DFT results

intermetallic TiPd3Cu2 (No. 164), (10-10) surface by DFT (r2SCAN) => electron work function 4.65 eV
ZrAs3 (P21/m) by r2SCAN+D4 => mean atomic volume 20.0 Å³ per atom
O2 Si1 (No. 122), (321) surface by DFT (r2SCAN) (remark: may be polar) => specific surface energy 2.24 J/m² [measured: O2 Si1 (amorphous): mean surface energy = 0.259 J/m² (296 K, surface in air, HF solution calorimetry)]
ZnBe2S3 (Fdd2) by hybrid DFT (HSE06) => mean atomic volume 16.0 Å³ per atom
Li3Sb(OH)6F2 (R-3m), (02-21) surface by r2SCAN+rVV10 => specific surface energy 0.56 J/m²
intermetallic LiMg2Pd (No. 225) by DFT (r2SCAN) => calculated density 4.01 g/cm³, energy relative to the most stable decomposition products -26 meV per atom, cohesive energy (E_coh) 2.73 eV/atom, N(E_F) 0.37 per eV per atom
Cu2AuO4 (C2/c), (110) surface by r2SCAN+U+rVV10 (remark: may be polar) => specific surface energy 1.33 J/m²
Zr4N5H (Cm) by DFT-PBEsol => formation energy per atom -1.57 eV/atom
Al1 As1 Mg1 Te1 (No. 29) by hybrid DFT (HSE06) => calculated E_gap 2.82 eV
cesium rubidium gallium oxide Cs2RbGaO3 (No. 12) by DFT (r2SCAN) => net magnetization 0.00 μ_B/atom
cesium vanadium selenide Cs2VSe3 (No. 12) by r2SCAN+rVV10 => mean specific surface energy of the Wulff polyhedron 0.23 J/m², Wulff area fraction of the main facet family 33 %, equilibrium morphology flatness 1.02, elongation of the Wulff polyhedron 1.25, sphericity Ψ of the equilibrium particle shape 0.89, nanoparticle formation energy (size 5 nm) -1.213 eV/atom
intermetallic TaCoPtZn (No. 216) by DFT (r2SCAN) => maximum atomic magnetic moment μ_max 1.72 Bohr magnetons, μ_0M 0.00 T, abs((N_↑ − N_↓)/(N_↑ + N_↓)) at E_F 0.00 %, FM stabilisation energy against the most favourable competing order -7 meV per magnetic atom